compound; space group; system; theory; remark; result; expt.
C3 Ta2 V1; P-3m1; -; PBE; -; formation energy -0.57 eV per atom; -
Al1 B1 N2; Pmm2; under 4 GPa; rev-vdW-DF2; doubtful; hole mass (harmonic mean over directions) 1.061 m_e; -
ordered Cd₀.₂₅Zn₀.₇₅S; P3m1; -; PBEsol; without LO-TO splitting; highest zone-center phonon 343 cm⁻¹; -
Cs2 Nb1 O6 Ta1; P4/mmm; -; PBE0@PBE; -; calculated band gap 3.76 eV; -
C1 Ge7; P-43m; same cell size and shape as Si₇C; LDA; -; density of states within about 0.2 eV of the Fermi level 0.066 states/eV per atom; -
O1-NiO₂; P-3m1; ε_biax = -0.5% in the (0001) plane; PBE0; -; calculated smallest direct gap 3.214 eV; -
B2 N1 P1; P-6m2; -; LDA; -; electron effective mass 0.29 electron masses; -
Cu2 O2 Sr1; I4₁/amd; -; LDA+U; -; volume 13.7 Å³ per atom; -
zinc-blende Si₀.₅Sn₀.₅; -; -; GFN1-xTB (tight binding); -; energy relative to the P-3m1 structure 103.7 meV/atom; -
As2 Mo1; C2/m; initial symmetry C2/m; optB88-vdW; -; calculated band gap 0.00 eV; band gap 0 eV (a metal, no gap)
L12 La₃In; Pm-3m; ε_biax = -1% in the (110) plane; MACE-MPA-0 (machine-learned potential); without LO-TO splitting; highest zone-center phonon 91 cm⁻¹; -
In2 N4 Sc1 Y1; C2; -; PBE; -; energy relative to the Pmm2 order with 46% unlike pairs 9.199 meV/atom; -
rock-salt TiC; -; uniaxial [001] strain of -1%; PBEsol; -; "density 5.041 g/cm³; mean distance to the nearest neighbour 2.127 Å; shortest distance from Ti to its first shell of neighbours 2.127 Å; longest distance from Ti to its first shell of neighbours 2.153 Å; mean transverse strain 0.188 %"; unstrained TiC (Fm-3m): density 4.9 g/cm³ (fibre)
TiSiC2; P63mc; -1.5% biaxial strain in the (0001) plane; PET-MAD-S 1.6 (machine-learned potential); -; lowest optical phonon at the zone centre (negative if imaginary) 116.0 cm⁻¹; -
Co3 Ni1 Pb1 Si1; P3m1; uniaxially strained by -1.5% along [0001], zero transverse strain; PBE; -; "density of states within about 0.2 eV of the Fermi level 1.199 states/eV per atom; spin polarisation near the Fermi level -43.56 %; largest spin moment on one atom 0.827 μB"; -
ordered Hg₀.₂₅Cd₀.₇₅S; Pm; under 4.5 GPa; HSE06@PBE; -; calculated smallest direct gap 1.775 eV; -
Ca1 O6 Sr1 Ti2; P4/mmm; -; PBEsol; -; volume 11.6 Å³ per atom; -
AlB2; P6/mmm; -; WC; -; lowest optical phonon at the zone centre (negative if imaginary) 305.9 cm⁻¹; -
Ge1 Si4 Sn1; Imm2; -; PBE; -; hole mass (harmonic mean over directions) 0.157 m_e; -
Co1 Mn2 Ni2; I4mm; -; AM05; doubtful: it includes the strain energy of another functional's geometry; formation energy 0.01 eV per atom; -
Sr2PbTiO6; P4/mmm; -; PBEsol; -; "elastic constant C13 84.12 GPa; elastic constant C33 276.4 GPa; elastic constant C44 70.51 GPa"; -
ordered CdTe₀.₅Se₀.₅; P4mm; -; LDA; doubtful; density of states within about 0.4 eV of the Fermi level 0.301 states/eV per atom; -
ordered SnTe₁.₅S₀.₅; Cm; ε_biax = +3% in the (010) plane; r2SCAN+D3(BJ); -; volume 31.2 Å³ per atom; -
Ag1 Rb2 Sb1; Cmcm; -; LDA; -; electron effective mass 0.25 electron masses; -